We ran ωB97M-V/C-PCM//B3LYP-D4 on the aqueous cleavage of the Ga-N bond of GaF2(H2O)-NHGa(OH)2(H2O) (a cluster model of GaN) by H2O2 (keeping its O-O bond) (3 further explicit waters, etchant at 1 mol/L, a path on which the metal first binds the new group) (remark: this method missed its lab check; the metal has fewer neighbors than in many solids, so may react far more easily than its film; the metal may hold too few waters; ωB97M-V's barriers on metals are below measured ones; forms with a further bridge, which can be much lower, were left out) and found that its largest free energy barrier at 25 °C measured from the reactants or any preceding minimum is 73.5 kJ/mol and its log10 k (Eyring, per bond, k in s⁻¹, 25 °C, 1 M etchant) is -0.1. We ran ωB97M-V/C-PCM//B3LYP-D4 on the aqueous-phase hydrolysis of the Ta-O linkage by water in the TaO(OH)2-OTaO(OH)2 cluster representing Ta2O5 (2 further explicit waters, in pure water, hydrolysis) (remark: this method missed its lab check; rough, as its top isn't a saddle; the metal has fewer neighbors than in many solids, so may react far more easily than its film; the metal may hold too few waters; ωB97M-V's barriers on metals are below measured ones; forms with a further bridge, which can be much lower, were left out) and found that its largest free energy barrier at 25 °C measured from the reactants or any preceding minimum is 72.0 kJ/mol and its log10 k (Eyring, per bond, k in s⁻¹, 25 °C, pure water) is 0.2. We ran LC-ωPBE-D3(BJ)/SMD//B3LYP-D4 on the H3O⁺-assisted aqueous hydrolysis of the Ti-O bond in the Ti silicate cluster Ti(OSiH3)2(OH)-OSiH3 (3 further explicit waters, etchant at 1 mol/L, hydrolysis) (remark: this method missed its lab check; the metal has fewer neighbors than in many solids, so may react far more easily than its film; the metal may hold too few waters; ωB97M-V's barriers on metals are below measured ones; forms with a further bridge, which can be much lower, were left out) and found that its largest free energy barrier at 25 °C measured from the reactants or any preceding minimum is 53.9 kJ/mol and its log10 k (Eyring, per bond, k in s⁻¹, 25 °C, 1 M etchant) is 3.3. We ran r2SCAN-D4/SMD//B3LYP-D4 on the aqueous Sc(OH)F(H2O)-OSc(OH)2(H2O) + HF2⁻ reaction (Sc–O cleavage, Sc2O3 cluster model) (3 further explicit waters, etchant at 1 mol/L, an alternative to the lowest path found, a path on which the metal first binds the new group) (remark: this method missed its lab check; the metal has fewer neighbors than in many solids, so may react far more easily than its film; the metal may hold too few waters; ωB97M-V's barriers on metals are below measured ones; forms with a further bridge, which can be much lower, were left out) and found that its largest free energy barrier at 25 °C measured from the reactants or any preceding minimum is 42.6 kJ/mol. When the aqueous cleavage of the Si-N bond of Si(OSiH3)2(NH2)-NHSiH3 (a cluster model of silicon oxynitride) by H2F3⁻ (3 further explicit waters, etchant at 1 mol/L, an alternative to the lowest path found, associative path) is calculated with LC-ωPBE-D3(BJ)/SMD//B3LYP-D4 (remark: this method missed its lab check; ωB97M-V's Si-N barriers are far below those from measured etch rates), the largest free energy barrier at 25 °C measured from the reactants or any preceding minimum is 48.9 kJ/mol. We ran r2SCAN-D4/SMD//B3LYP-D4 on W–N bond breaking by OH⁻(aq) in the WO2(OH)-NHWO2OH cluster model of an oxidized W nitride surface (3 further explicit waters, etchant at 1 mol/L, hydrolysis) (remark: this method missed its lab check; the metal has fewer neighbors than in many solids, so may react far more easily than its film; the metal may hold too few waters; ωB97M-V's barriers on metals are below measured ones; forms with a further bridge, which can be much lower, were left out) and found that its largest free energy barrier at 25 °C measured from the reactants or any preceding minimum is 10.1 kJ/mol and its log10 k (Eyring, per bond, k in s⁻¹, 25 °C, 1 M etchant) is 11.0. We ran LC-ωPBE-D3(BJ)/SMD//B3LYP-D4 on the aqueous cleavage of the Si-Ge bond of SiH2(OH)-GeH3 (a cluster model of SiGe) by water (helped by NH3) (3 further explicit waters, etchant at 1 mol/L, associative path) (remark: this method missed its lab check; ωB97M-V's barriers for Ge and SiGe are far above those from measured etch rates) and found that its largest free energy barrier at 25 °C measured from the reactants or any preceding minimum is 59.1 kJ/mol and its log10 k (Eyring, per bond, k in s⁻¹, 25 °C, 1 M etchant) is 2.4. When the breaking of the Si-Ge bond in a cluster model of SiGe, Si(GeH3)(OH)2-GeH3, on reaction with HF in the aqueous phase (2 further explicit waters, etchant at 1 mol/L, associative path) is calculated with PBE0-D3(BJ)/SMD//B3LYP-D4 (remark: this method missed its lab check; ωB97M-V's barriers for Ge and SiGe are far above those from measured etch rates), the largest free energy barrier at 25 °C measured from the reactants or any preceding minimum is 68.0 kJ/mol and the log10 k (Eyring, per bond, k in s⁻¹, 25 °C, 1 M etchant) is 0.9. We ran ωB97M-V/SMD//B3LYP-D4 on the breaking of the Nb-O bond in a cluster model of Nb2O5, NbO(OH)2-ONbO(OH)2, on reaction with HF in the aqueous phase (3 further explicit waters, etchant at 1 mol/L, a path on which the metal first binds the new group) (remark: this method missed its lab check; the metal has fewer neighbors than in many solids, so may react far more easily than its film; the metal may hold too few waters; ωB97M-V's barriers on metals are below measured ones; forms with a further bridge, which can be much lower, were left out) and found that its largest free energy barrier at 25 °C measured from the reactants or any preceding minimum is 37.2 kJ/mol and its log10 k (Eyring, per bond, k in s⁻¹, 25 °C, 1 M etchant) is 6.3. When the aqueous cleavage of the Ge-Ge bond of Ge(OH)-Ge at a corner of a ten-atom cage cut from germanium and capped with H, as on a (111) face (a cluster model of germanium) by HF (3 further explicit waters, etchant at 1 mol/L, an alternative to the lowest path found, direct path with no adduct) is calculated with r2SCAN-D4/SMD//B3LYP-D4 (remark: this method missed its lab check; rough, as a constrained structure stands in for a saddle; ωB97M-V's barriers for Ge and SiGe are far above those from measured etch rates), the largest free energy barrier at 25 °C measured from the reactants or any preceding minimum is 127.3 kJ/mol. We ran LC-ωPBE-D3(BJ)/SMD//B3LYP-D4 on Si(CH3)(OH)2–CH3 + OH⁻(aq) (Si–C cleavage, low-k SiCOH cluster model) (3 further explicit waters, etchant at 1 mol/L, associative path) (remark: this method missed its lab check; B3LYP-D4 and ωB97M-V disagree, so the saddle may be misplaced) and found that its largest free energy barrier at 25 °C measured from the reactants or any preceding minimum is 151.5 kJ/mol and its log10 k (Eyring, per bond, k in s⁻¹, 25 °C, 1 M etchant) is -13.7. We ran r2SCAN-D4/SMD//B3LYP-D4 on Si–Si oxidation by HO2⁻(aq) in silicon modeled as the SiF3-SiH(SiH3)2 cluster (3 further explicit waters, etchant at 1 mol/L, an alternative to the lowest path found, multistep oxidation) (remark: this method missed its lab check; rough, as a constrained structure stands in for a saddle) and found that its largest free energy barrier at 25 °C measured from the reactants or any preceding minimum is 19.8 kJ/mol. We ran LC-ωPBE-D3(BJ)/SMD//B3LYP-D4 on the aqueous cleavage of the Ti-O bond of Ti(OH)3-OTi(OH)3 (a cluster model of TiO2) by acid hydrolysis with H3O⁺ (no further explicit waters, etchant at 1 mol/L, hydrolysis) (remark: this method missed its lab check; the metal has fewer neighbors than in many solids, so may react far more easily than its film; the metal may hold too few waters; with so few waters the barrier may be far off; ωB97M-V's barriers on metals are below measured ones; forms with a further bridge, which can be much lower, were left out) and found that its largest free energy barrier at 25 °C measured from the reactants or any preceding minimum is 48.2 kJ/mol and its log10 k (Eyring, per bond, k in s⁻¹, 25 °C, 1 M etchant) is 4.4. When Zr–N bond cleavage in ZrF3-NH2 (a cluster model of an oxidized zirconium nitride surface) by HF in aqueous solution (3 further explicit waters, etchant at 1 mol/L, a path on which the metal first binds the new group) is calculated with DLPNO-CCSD(T)/CBS//B3LYP-D4 plus ωB97M-V/SMD solvation (remark: this method missed its lab check; the metal has fewer neighbors than in many solids, so may react far more easily than its film; the metal may hold too few waters; ωB97M-V's barriers on metals are below measured ones), the largest free energy barrier at 25 °C measured from the reactants or any preceding minimum is 43.0 kJ/mol and the log10 k (Eyring, per bond, k in s⁻¹, 25 °C, 1 M etchant) is 5.3. We ran DLPNO-CCSD(T)/CBS//B3LYP-D4 plus ωB97M-V/SMD solvation on the aqueous oxidation of the Si-H bond of Si(CH3)3-H (a cluster model of hydrogen-rich SiC or SiCO) by HO2⁻ (3 further explicit waters, etchant at 1 mol/L, a second alternative to the lowest path found, multistep oxidation) (remark: this method missed its lab check) and found that its largest free energy barrier at 25 °C measured from the reactants or any preceding minimum is 102.0 kJ/mol. When the oxidation of the Ge–Si bond in SiGe (modeled by the cluster GeH(SiH3)(OH)-SiH3) by H2O2 combined with HCl in aqueous solution (3 further explicit waters, etchant at 1 mol/L, its parts already together, multistep oxidation) is calculated with r2SCAN-D4/SMD//B3LYP-D4 (remark: this method missed its lab check; ωB97M-V's barriers for Ge and SiGe are far above those from measured etch rates), the largest free energy barrier at 25 °C measured from the reactants or any preceding minimum is 75.1 kJ/mol and the common logarithm of the transition-state theory (TST) rate per bond per second with 1 molar pre-associated etchant at 25 °C is -0.4. When the reaction in water of the HF2⁻ anion with the silicon nitride model compound SiF3-NHSiH3 to break the Si–N bond (6 further explicit waters, etchant at 1 mol/L, associative path) is calculated with r2SCAN-D4/SMD//B3LYP-D4 (remark: this method missed its lab check; rough, as its top isn't a saddle; ωB97M-V's Si-N barriers are far below those from measured etch rates), the largest free energy barrier at 25 °C measured from the reactants or any preceding minimum is 35.8 kJ/mol and the log10 k (Eyring, per bond, k in s⁻¹, 25 °C, 1 M etchant) is 6.5. When rupture of the In-N linkage in the In(OH)2(H2O)-NHIn(OH)2(H2O) cluster (a model of InN) by H2O2 with its O-O bond intact, in water (3 further explicit waters, etchant at 1 mol/L, a path on which the metal first binds the new group) is calculated with ωB97M-V/C-PCM//B3LYP-D4 (remark: this method missed its lab check; the metal has fewer neighbors than in many solids, so may react far more easily than its film; the metal may hold too few waters; ωB97M-V's barriers on metals are below measured ones; forms with a further bridge, which can be much lower, were left out), the largest free energy barrier at 25 °C measured from the reactants or any preceding minimum is 59.2 kJ/mol and the log10 k (Eyring, per bond, k in s⁻¹, 25 °C, 1 M etchant) is 2.4. When Si–Si oxidation by ClO⁻(aq) in silicon modeled as the SiHF2-SiH3 cluster (3 further explicit waters, etchant at 1 mol/L, an alternative to the lowest path found, multistep oxidation) is calculated with r2SCAN-D4/SMD//B3LYP-D4 (remark: this method missed its lab check; rough, as a constrained structure stands in for a saddle; only the oxidant's O transfer was searched, and its Cl transfer may be much faster), the largest free energy barrier at 25 °C measured from the reactants or any preceding minimum is 48.0 kJ/mol. We ran ωB97M-V/C-PCM//B3LYP-D4 on the aqueous cleavage of the Si-Si bond of Si(OH)3-SiH2CH3 (a cluster model of carbon-doped silicon) by water (3 further explicit waters, in pure water, associative path) (remark: this method missed its lab check) and found that its largest free energy barrier at 25 °C measured from the reactants or any preceding minimum is 130.2 kJ/mol and its log10 k (Eyring, per bond, k in s⁻¹, 25 °C, pure water) is -10.0. When the aqueous-phase Si–O bond-breaking reaction between HF and Si(OH)3-OH (4 further explicit waters, etchant at 1 mol/L, associative path) is calculated with PBE0-D3(BJ)/SMD//B3LYP-D4 (remark: this method missed its lab check), the largest free energy barrier at 25 °C measured from the reactants or any preceding minimum is 60.1 kJ/mol and the log10 k (Eyring, per bond, k in s⁻¹, 25 °C, 1 M etchant) is 2.3. When the aqueous oxidation of the Si-Ge bond of SiH(OH)2-GeH3 (a cluster model of SiGe) by H2O2 with HF (3 further explicit waters, etchant at 1 mol/L, its parts already together, multistep oxidation) is calculated with LC-ωPBE-D3(BJ)/SMD//B3LYP-D4 (remark: this method missed its lab check; ωB97M-V's barriers for Ge and SiGe are far above those from measured etch rates), the largest free energy barrier at 25 °C measured from the reactants or any preceding minimum is 102.2 kJ/mol and the common logarithm of the transition-state theory (TST) rate per bond per second with 1 molar pre-associated etchant at 25 °C is -5.1. We ran PBE0-D3(BJ)/SMD//B3LYP-D4 on the aqueous cleavage of the Si-H bond of Si(SiH3)(OH)2-H (a cluster model of silicon) by water (helped by H3PO4) (3 further explicit waters, etchant at 1 mol/L, associative path) (remark: this method missed its lab check) and found that its largest free energy barrier at 25 °C measured from the reactants or any preceding minimum is 78.5 kJ/mol and its log10 k (Eyring, per bond, k in s⁻¹, 25 °C, 1 M etchant) is -1.0. When the aqueous cleavage of the Ge-O bond of Ge(OH)3-OGe(OH)3 (a cluster model of GeO2) by oxalic acid (3 further explicit waters, etchant at 1 mol/L, an alternative to the lowest path found, associative path) is calculated with ωB97M-V/C-PCM//B3LYP-D4 (remark: this method missed its lab check), the largest free energy barrier at 25 °C measured from the reactants or any preceding minimum is 69.6 kJ/mol. When the aqueous cleavage of the Sn-O bond of Sn(OH)3-OIn(OH)2(H2O) (a cluster model of an oxide of In, Ga, Zn or Sn, such as IGZO or ITO) by H2O2 (keeping its O-O bond) (3 further explicit waters, etchant at 1 mol/L, a path on which the metal first binds the new group) is calculated with LC-ωPBE-D3(BJ)/SMD//B3LYP-D4 (remark: this method missed its lab check; the metal has fewer neighbors than in many solids, so may react far more easily than its film; the metal may hold too few waters; ωB97M-V's barriers on metals are below measured ones; forms with a further bridge, which can be much lower, were left out), the largest free energy barrier at 25 °C measured from the reactants or any preceding minimum is 50.1 kJ/mol and the log10 k (Eyring, per bond, k in s⁻¹, 25 °C, 1 M etchant) is 4.0. We ran ωB97M-V/C-PCM//B3LYP-D4 on the breaking of the Si-O bond in a cluster model of SiO2, SiF3-OSiH3, on reaction with F⁻ in the aqueous phase (no further explicit waters, etchant at 1 mol/L, associative path) (remark: this method missed its lab check; rough, as its top isn't a saddle; with so few waters the barrier may be far off) and found that its largest free energy barrier at 25 °C measured from the reactants or any preceding minimum is 166.8 kJ/mol and its log10 k (Eyring, per bond, k in s⁻¹, 25 °C, 1 M etchant) is -16.4. When Si–Si bond rupture in aqueous medium with HF as the etching species (silicon represented by the cluster SiF3–SiH2F) (3 further explicit waters, etchant at 1 mol/L, an alternative to the lowest path found, associative path) is calculated with r2SCAN-D4/SMD//B3LYP-D4 (remark: this method missed its lab check), the largest free energy barrier at 25 °C measured from the reactants or any preceding minimum is 103.8 kJ/mol. We ran r2SCAN-D4/SMD//B3LYP-D4 on the Si–H bond of SiH(GeH3)2–H, a SiGe cluster model, cleaved by F⁻ with NH4⁺ in water (3 further explicit waters, etchant at 1 mol/L, its parts already together, associative path) (remark: this method missed its lab check) and found that its largest free energy barrier at 25 °C measured from the reactants or any preceding minimum is 87.0 kJ/mol and its common logarithm of the transition-state theory (TST) rate per bond per second with 1 molar pre-associated etchant at 25 °C is -2.4. When the aqueous cleavage of the Ge-Ge bond of GeH3-GeH3 (a cluster model of germanium) by HF2⁻ with NH4⁺ (3 further explicit waters, etchant at 1 mol/L, its parts already together, an alternative to the lowest path found, direct path with no adduct) is calculated with LC-ωPBE-D3(BJ)/SMD//B3LYP-D4 (remark: this method missed its lab check; rough, as a constrained structure stands in for a saddle; ωB97M-V's barriers for Ge and SiGe are far above those from measured etch rates), the largest free energy barrier at 25 °C measured from the reactants or any preceding minimum is 167.5 kJ/mol. When Si-Ge bond oxidation in an aqueous medium with H2O2 as the oxidizing agent (SiGe represented by a SiH2(GeH3)-GeH3 cluster) (no further explicit waters, etchant at 1 mol/L, one-step oxidation) is calculated with ωB97M-V/SMD//B3LYP-D4 (remark: this method missed its lab check; ωB97M-V's barriers for Ge and SiGe are far above those from measured etch rates), the largest free energy barrier at 25 °C measured from the reactants or any preceding minimum is 163.6 kJ/mol, the log10 k (Eyring, per bond, k in s⁻¹, 25 °C, 1 M etchant) is -15.9 and the per-bond log_10(k_TST/L mol⁻¹ s⁻¹) at 25 °C in the dilute limit is -15.9. We ran r2SCAN-D4/SMD//B3LYP-D4 on the aqueous cleavage of the Zn-O bond of Zn(OH)(H2O)2-OZn(OH)(H2O)2 (a cluster model of an oxide of In, Ga, Zn or Sn, such as IGZO or ITO) by acid hydrolysis with H3O⁺ (3 further explicit waters, etchant at 1 mol/L, hydrolysis) (remark: this method missed its lab check; the metal has fewer neighbors than in many solids, so may react far more easily than its film; the metal may hold too few waters; ωB97M-V's barriers on metals are below measured ones; forms with a further bridge, which can be much lower, were left out) and found that its largest free energy barrier at 25 °C measured from the reactants or any preceding minimum is 33.0 kJ/mol and its log10 k (Eyring, per bond, k in s⁻¹, 25 °C, 1 M etchant) is 7.0. We ran ωB97M-V/SMD//B3LYP-D4 on the aqueous In(OH)2(H2O)-NHIn(OH)2(H2O) + HF2⁻ reaction (In–N cleavage, InN cluster model) (3 further explicit waters, etchant at 1 mol/L, an alternative to the lowest path found, a path on which the metal first binds the new group) (remark: this method missed its lab check; the metal has fewer neighbors than in many solids, so may react far more easily than its film; the metal may hold too few waters; ωB97M-V's barriers on metals are below measured ones; forms with a further bridge, which can be much lower, were left out) and found that its largest free energy barrier at 25 °C measured from the reactants or any preceding minimum is 65.2 kJ/mol.